Q: What does DFT (r2SCAN) give for a (010) film of NbW2Mo (about 9 Å thick (on the ordered crystal's own axes), with Ta for the outermost Mo)?
A: The workfunction is 4.76 eV.

Task: estimate the hybrid DFT (HSE06) result for the (100) surface of BaLaSi2 [#63] (film 6.8 angstroms in thickness).
Answer: workfunction 3.11 eV

Task: estimate the hybrid DFT (HSE06) result for GeRh5Sc6 [#71].
Answer: density of states N(E) averaged over approximately E_F ± 0.4 eV 0.341 states/eV per atom

Task: estimate the DFT (r2SCAN) result for Ba12CaMgSr10 [#12] (remark: doubtful: the cell and its end members may not have kept one structure).
Answer: E_mix (ref. Ba6Sr5Ca and Ba6Sr5Mg, both Immm) 3.087 meV atom⁻¹

Task: estimate the DFT (PBEsol) result for the (101) surface of La5Cu4Zn [P4/mmm] (14.1 Å film).
Answer: density of states N(E) averaged over approximately E_F ± 0.2 eV 0.863 states/eV per atom

Q: What does hybrid DFT (HSE06) give for the (010) surface of BaScCuSe3 [P21/m] (4.0 Å film)?
A: The electron affinity (EA) is 2.64 eV.

Q: What does vdW-DF-cx give for the neutral point defect V_La (site 2 of 2) in LaSiZn [#194] (calculated in a cell of 36 atoms)?
A: The density of states N(E) averaged over approximately E_F ± 0.4 eV is 0.572 states/eV per atom.

Q: What does DFT (PBEsol) give for the (100) surface of Mg3ZnO4 [P4/nmm] (6.0 Å film)?
A: The electron affinity (EA) is 3.33 eV.